Calculated properties

compound  symmetry  case  method  density of states within about 0.2 eV of the Fermi level [states/eV per atom]
InB3N2As2  Cm  at 3 GPa  HSE  0.150